## amorphous 2:1:3 indium-gallium-zinc oxide, O atom (neighbours Zn at 1.94 Å (which has 4 O), Zn at 2.00 Å (4 O), In at 2.11 Å (5 O), In at 2.44 Å (4 O); 3.03 Å from the defect) at an O vacancy with one H 3.0 Å away (charge 0; as H on metal; the missing O was bonded to 2 In and 2 Zn; the metals nearest to the vacant site are In at 1.8 Å, Zn at 2.1 Å, Zn at 2.1 Å, Zn at 2.5 Å and Zn at 3.4 Å)
LAK on r2SCAN geometries results
remark: not checked against measurements; a learned potential made the glass; the structure isn't a minimum in HSE06; this form is never the stable one in HSE06
A_iso(¹⁷O): -42.0 MHz
¹⁷O hyperfine tensor eigenvalue closest to zero: -31.5 MHz
¹⁷O hyperfine tensor eigenvalue of second-largest magnitude: -31.7 MHz
principal value of A(¹⁷O) with the largest magnitude: -62.8 MHz

## a-InGaZnO4, O atom (neighbours Ga at 1.91 Å (which has 4 O), In at 2.13 Å (3 O), In at 2.20 Å (5 O); 2.96 Å from the defect) at an O vacancy holding one H (charge 0; as H on metal; the missing O was bonded to 3 In and 1 Zn; nearest metals Zn at 1.8 Å, In at 2.2 Å, In at 2.4 Å, In at 2.4 Å and Ga at 3.7 Å)
HSE06 on r2SCAN geometries results
remark: not checked against measurements; a learned potential made the glass; it may ionize in a larger cell; this form is never the stable one in HSE06
A_iso(¹⁷O): -52.9 MHz
¹⁷O hyperfine tensor eigenvalue closest to zero: -37.7 MHz
¹⁷O hyperfine tensor eigenvalue of second-largest magnitude: -38.1 MHz
principal value of A(¹⁷O) with the largest magnitude: -82.8 MHz

## amorphous Ga-Zn oxide (Ga:Zn = 1:2), O atom (neighbours Ga at 1.84 Å (which has 4 O), Zn at 1.92 Å (3 O), Zn at 1.93 Å (4 O); 2.74 Å from the defect) at an O vacancy with one H 2.1 Å away (charge 0; as H on metal; the missing O was bonded to 1 Ga and 3 Zn; the metals nearest to the vacant site are Ga at 1.7 Å, Zn at 2.1 Å, Zn at 2.4 Å, Zn at 2.4 Å and Zn at 3.3 Å)
HSE06 on r2SCAN geometries results
remark: not checked against measurements; a learned potential made the glass; it may ionize in a larger cell; this form is never the stable one in HSE06
A_iso(¹⁷O): -119 MHz
¹⁷O hyperfine tensor eigenvalue closest to zero: -110 MHz
¹⁷O hyperfine tensor eigenvalue of second-largest magnitude: -110 MHz
principal value of A(¹⁷O) with the largest magnitude: -136 MHz

## amorphous 4:2:3 indium-gallium-zinc oxide, O atom (neighbours Ga at 1.83 Å (which has 3 O), In at 2.11 Å (6 O), In at 2.14 Å (4 O); 2.7 Å from the defect) at an O vacancy with one H 3.5 Å away (charge 0; as H on metal; the missing O was bonded to 1 In, 1 Ga and 2 Zn; the metals nearest to the vacant site are In at 1.7 Å, In at 2.2 Å, In at 2.3 Å, Zn at 2.9 Å and Ga at 3.4 Å)
r2SCAN meta-GGA results
remark: not checked against measurements; a learned potential made the glass; this form is never the stable one in HSE06
A_iso(¹⁷O): -33.4 MHz
¹⁷O hyperfine tensor eigenvalue closest to zero: -26.1 MHz
¹⁷O hyperfine tensor eigenvalue of second-largest magnitude: -26.2 MHz
principal value of A(¹⁷O) with the largest magnitude: -48.0 MHz

## In-Ga-O in the amorphous phase (In:Ga at. ratio 2:1), O atom (neighbours Ga at 1.82 Å (which has 4 O), In at 2.09 Å (6 O), In at 2.16 Å (4 O); 3.12 Å from the defect) at an O vacancy (charge +1; the missing O was bonded to 2 In and 1 Ga; nearest metals In at 2.0 Å, Ga at 2.0 Å, In at 2.0 Å, In at 3.5 Å and In at 3.9 Å)
HSE06 on r2SCAN geometries results
remark: not checked against measurements; a learned potential made the glass; the structure isn't a minimum in HSE06; it may ionize in a larger cell; this form is never the stable one in HSE06
A_iso(¹⁷O): -74.9 MHz
¹⁷O hyperfine tensor eigenvalue closest to zero: -66.1 MHz
¹⁷O hyperfine tensor eigenvalue of second-largest magnitude: -66.5 MHz
principal value of A(¹⁷O) with the largest magnitude: -92.1 MHz

## In-Ga-O in the amorphous phase (In:Ga at. ratio 1:5), O atom (neighbours Ga at 1.82 Å (which has 3 O), Ga at 1.87 Å (4 O), Ga at 1.91 Å (5 O); 3.06 Å from the defect) at an O vacancy holding one H (charge 0; as H on metal; the missing O was bonded to 1 In and 2 Ga; nearest metals Ga at 1.8 Å, Ga at 2.2 Å, In at 2.2 Å, Ga at 2.9 Å and Ga at 3.3 Å)
r2SCAN meta-GGA results
remark: not checked against measurements; a learned potential made the glass; it may ionize in a larger cell; this form is never the stable one in HSE06
A_iso(¹⁷O): -58.1 MHz
¹⁷O hyperfine tensor eigenvalue closest to zero: -50.4 MHz
¹⁷O hyperfine tensor eigenvalue of second-largest magnitude: -50.7 MHz
principal value of A(¹⁷O) with the largest magnitude: -73.1 MHz

## amorphous In-Ga-Zn oxide (In:Ga:Zn = 1:3:6), O atom (neighbours Zn at 1.97 Å (which has 4 O), Zn at 1.98 Å (3 O), Zn at 2.03 Å (4 O), In at 2.14 Å (3 O); 3.14 Å from the defect) at an O vacancy holding one H (charge 0; as H on metal; the missing O was bonded to 4 Zn; nearest metals Zn at 1.8 Å, Zn at 2.2 Å, Zn at 2.8 Å, Zn at 2.9 Å and In at 3.4 Å)
HSE06 on r2SCAN geometries results
remark: not checked against measurements; a learned potential made the glass; it may ionize in a larger cell; this form is never the stable one in HSE06
A_iso(¹⁷O): -133 MHz
¹⁷O hyperfine tensor eigenvalue closest to zero: -116 MHz
¹⁷O hyperfine tensor eigenvalue of second-largest magnitude: -117 MHz
principal value of A(¹⁷O) with the largest magnitude: -167 MHz

## amorphous 2:1:1 indium-gallium-zinc oxide, O atom (neighbours Ga at 1.92 Å (which has 5 O), In at 2.06 Å (4 O), Zn at 2.07 Å (4 O), Zn at 2.08 Å (4 O); 3.68 Å from the defect) at an O vacancy holding one H (charge 0; as H on metal; the missing O was bonded to 3 In and 1 Zn; nearest metals In at 2.0 Å, In at 2.1 Å, In at 2.4 Å, Zn at 2.5 Å and Zn at 3.5 Å)
r2SCAN meta-GGA results
remark: not checked against measurements; a learned potential made the glass; it may ionize in a larger cell; this form is never the stable one in HSE06
A_iso(¹⁷O): -44.4 MHz
¹⁷O hyperfine tensor eigenvalue closest to zero: -35.0 MHz
¹⁷O hyperfine tensor eigenvalue of second-largest magnitude: -35.2 MHz
principal value of A(¹⁷O) with the largest magnitude: -63.1 MHz

## amorphous 2:3:1 indium-gallium-zinc oxide, O atom (neighbours Ga at 1.86 Å (which has 4 O), Ga at 1.87 Å (3 O), In at 2.35 Å (5 O); 3.45 Å from the defect) at an O vacancy holding one H (charge 0; as H on metal; the missing O was bonded to 3 In; nearest metals In at 2.0 Å, In at 2.1 Å, Ga at 2.4 Å, In at 2.6 Å and Ga at 3.1 Å)
HSE06 on r2SCAN geometries results
remark: not checked against measurements; a learned potential made the glass; it may ionize in a larger cell; this form is never the stable one in HSE06
A_iso(¹⁷O): -49.3 MHz
¹⁷O hyperfine tensor eigenvalue closest to zero: -30.2 MHz
¹⁷O hyperfine tensor eigenvalue of second-largest magnitude: -30.9 MHz
principal value of A(¹⁷O) with the largest magnitude: -86.7 MHz

## amorphous Ga-Zn oxide (Ga:Zn = 1:5), O atom (neighbours Ga at 1.85 Å (which has 4 O), Zn at 1.91 Å (3 O), Zn at 1.99 Å (4 O); 3.46 Å from the defect) at an O vacancy holding one H (charge 0; as H on metal; the missing O was bonded to 4 Zn; nearest metals Zn at 1.9 Å, Zn at 1.9 Å, Zn at 2.2 Å, Zn at 2.7 Å and Zn at 2.9 Å)
HSE06 on r2SCAN geometries results
remark: not checked against measurements; a learned potential made the glass; it may ionize in a larger cell; this form is never the stable one in HSE06
A_iso(¹⁷O): -85.0 MHz
¹⁷O hyperfine tensor eigenvalue closest to zero: -70.0 MHz
¹⁷O hyperfine tensor eigenvalue of second-largest magnitude: -70.0 MHz
principal value of A(¹⁷O) with the largest magnitude: -115 MHz

## amorphous 3:2:1 indium-gallium-zinc oxide, O atom (neighbours Ga at 1.85 Å (which has 3 O), Zn at 1.93 Å (4 O), In at 2.11 Å (5 O); 3.3 Å from the defect) at an O vacancy holding one H (charge 0; as H on metal; the missing O was bonded to 2 In, 1 Ga and 1 Zn; nearest metals Zn at 1.9 Å, Ga at 2.0 Å, In at 2.5 Å, In at 3.0 Å and In at 3.6 Å)
HSE06 on r2SCAN geometries results
remark: not checked against measurements; a learned potential made the glass; it may ionize in a larger cell; this form is never the stable one in HSE06
A_iso(¹⁷O): -113 MHz
¹⁷O hyperfine tensor eigenvalue closest to zero: -102 MHz
¹⁷O hyperfine tensor eigenvalue of second-largest magnitude: -103 MHz
principal value of A(¹⁷O) with the largest magnitude: -133 MHz

## Ga-Zn-O in the amorphous phase (Ga:Zn at. ratio 1:1), O atom (neighbours Ga at 1.90 Å (which has 4 O), Zn at 1.99 Å (4 O), Zn at 2.00 Å (4 O), Zn at 2.04 Å (3 O); 3.24 Å from the defect) at an O vacancy with one H 2.5 Å away (charge 0; as H on metal; the missing O was bonded to 1 Ga and 2 Zn; the metals nearest to the vacant site are Ga at 1.6 Å, Zn at 1.7 Å, Zn at 2.3 Å, Ga at 3.2 Å and Ga at 3.4 Å)
r2SCAN meta-GGA results
remark: not checked against measurements; a learned potential made the glass; this form is never the stable one in HSE06
A_iso(¹⁷O): -28.7 MHz
¹⁷O hyperfine tensor eigenvalue closest to zero: -20.5 MHz
¹⁷O hyperfine tensor eigenvalue of second-largest magnitude: -20.5 MHz
principal value of A(¹⁷O) with the largest magnitude: -45.2 MHz